{"formula": "orthorhombic AlRh2Er2(001) surface", "sg": "Immm, #71", "xc": "DFT (r2SCAN)", "r²SCAN adsorption energy of H [eV]": -0.50, "DFT-r2SCAN CH3 adsorption energy [eV]": 0.00, "r2SCAN adsorption energy of H relative to that of CH3 [eV]": -0.49}
{"formula": "orthorhombic Bi6Ni10Sr", "sg": "Pnma, #62", "xc": "DFT (r2SCAN)", "r²SCAN adsorption energy of H [eV]": -0.516}
{"formula": "cubic Rh2Sr(111) surface", "sg": "Fd-3m, #227", "xc": "DFT (r2SCAN)", "r²SCAN adsorption energy of H [eV]": -0.83, "DFT-r2SCAN CO adsorption energy [eV]": -3.36, "r2SCAN adsorption energy of H relative to that of CO [eV]": 2.53}
{"formula": "tetragonal Cu3Zr4(001) surface", "sg": "I4/mmm, #139", "xc": "DFT (r2SCAN)", "r²SCAN adsorption energy of H [eV]": -0.48}
{"formula": "rhombohedral Ti3N(0001) surface", "sg": "R-3c, #167", "case": "slab: large", "xc": "DFT (r2SCAN)", "r²SCAN adsorption energy of H [eV]": -1.42}
{"formula": "trigonal SbTe(0001) surface", "sg": "P-3m1, #164", "xc": "DFT (r2SCAN)", "r²SCAN adsorption energy of H [eV]": 0.93}
{"formula": "orthorhombic Ni4GeAs(114) surface", "sg": "Pnma, #62", "case": "slab: large", "xc": "DFT (r2SCAN)", "r²SCAN adsorption energy of H [eV]": -0.73, "r²SCAN adsorption energy of N [eV]": 0.32, "hydrogen adsorption energy minus nitrogen adsorption energy with the r2SCAN meta-GGA functional [eV]": -1.049}
{"formula": "tetragonal Pd5MgSe(001) surface", "sg": "P4/mmm, #123", "xc": "DFT (r2SCAN)", "r²SCAN adsorption energy of H [eV]": -0.80, "DFT-r2SCAN CO adsorption energy [eV]": -1.843, "r2SCAN adsorption energy of H relative to that of CO [eV]": 1.04}
{"formula": "orthorhombic Pd4Si", "sg": "Cmmm, #65", "xc": "DFT (r2SCAN)", "r²SCAN adsorption energy of H [eV]": -0.45}
{"formula": "orthorhombic hafnium diarsenide (HfAs2)", "sg": "Pnma, #62", "case": "(210) face", "xc": "DFT (r2SCAN)", "r²SCAN adsorption energy of H [eV]": -0.23}
{"formula": "monoclinic Pd6Fe(111) surface", "sg": "C2/m, #12", "xc": "DFT (r2SCAN)", "r²SCAN adsorption energy of H [eV]": -0.59, "DFT-r2SCAN CO adsorption energy [eV]": -1.343, "r2SCAN adsorption energy of H relative to that of CO [eV]": 0.75}
{"formula": "γ′-trinickel aluminide(111) surface", "xc": "DFT (r2SCAN)", "r²SCAN adsorption energy of H [eV]": -0.87, "r²SCAN adsorption energy of S [eV]": -2.13, "hydrogen adsorption energy minus sulfur adsorption energy with the r2SCAN meta-GGA functional [eV]": 1.25}